With r2SCAN+rVV10, we obtain for adsorbed Ni cluster of size n = 5 on Ir(111) (unreacted with the surface) (remark: this method missed its lab check) an energy change on going from the flat-lying to the heaped or upright form of 0.84 eV. With rev-vdW-DF2, we obtain for gaseous Be4(NO3)6O (from the crystal with space group Pa-3, 8 formula units per primitive cell) a total dipole moment of 0.02 D, a lowest harmonic wavenumber of 34 cm-1 and an average Be-O bond distance of 1.637 Å. Calculations on a Cu–Zr defect pair (Cu_i–Zr_Hf) in baddeleyite-type hafnium(IV) oxide (charge 0, spin 1/2, about C1 symmetry, nucleus: Cu with 3 O at 1.95 to 2.19 Å, 1 Zr at 2.55 Å and 3 Hf at 2.63 to 2.74 Å, part of the defect, 2.55 Å from the atom with the most spin) with PBEsol on HSE06 geometries (remark: transition-metal guests' couplings missed their lab check; this charge is never the stable one) yield an isotropic hyperfine coupling constant a_iso for ⁶³Cu of 1812 MHz and a dipolar ⁶³Cu hyperfine coupling A_dip (A∥ = A_iso + 2A_dip) of 35.9 MHz. With r2SCAN+rVV10, we obtain for non-polar orthorhombic (Pbcn) ZrO2 with Se on 6.25% of the anion sites (fully relaxed Zr32O60Se4 supercell) an ECN(Zr) of 5.4, an average bond length of Zr of 2.107 Å, an ECN(O) of 2.9, an average bond length of O of 2.108 Å, an ECN(Se) of 3.9 and an average bond length of Se of 2.656 Å. Calculations on gaseous SnFCl3 (name: trichlorofluorotin) with binary-encounter-Bethe (BEB) theory on G0W0 levels//ωB97X-D3(BJ) (remark: not checked against measurements) yield a 15 eV total electron ionisation (EI) cross-section of 1.11 Å², a 20 eV total electron ionisation (EI) cross-section of 4.32 Å², a 30 eV total electron ionisation (EI) cross-section of 8.84 Å², a 50 eV total electron ionisation (EI) cross-section of 12.7 Å², a 70 eV total electron ionisation (EI) cross-section of 13.5 Å² and a 100 eV total electron ionisation (EI) cross-section of 13.2 Å². Calculations on a wurtzite Al0.67Sc0.33N(0001) capacitor with short-circuited Mo(110) electrodes (8 cation planes thick, ordered alloy with zigzag chains of the rarer cation, at +2% biaxial strain, bcc Mo strained to fit the film, abrupt single-domain model) with LDA on r2SCAN+rVV10 geometries (remark: the same calculation in r2SCAN+rVV10 missed its lab check; the electrode is strained by up to 5.7%; includes any change in the interface's bonding) yield a Φ_n(P away from electrode) − Φ_n(P toward electrode) of -0.20 eV. With r2SCAN+rVV10, we obtain for the reaction PH2C(CH3)3(g) → PHC(CH3)3* + H* (dissociative adsorption) at facing atoms of two dimer rows (bare Si and bare Si) on clean Si(001)-2x1 (2.36 nm² simulation cell) (remark: a state with two lone dangling bonds may have a lower, spin-polarized form) a ΔE_ZPE of the product state, referenced to the separated reactants of 0.01 eV. Calculations on a N–N defect pair (N_i–N_C) in 4H-carborundum [P6_3mc] (C(h) site, total magnetization 1 μ_B (q = +1) and 0 μ_B (q = 0), metastable structure at q = +1) with HSE06 (remark: such barriers missed their lab check, and real ones can be far lower) yield a classical barrier to hole trapping by the defect in charge state 0, from configuration-coordinate curves of 0.03 eV and a Marcus-theory energy barrier to hole capture, initial charge 0 of 0.03 eV.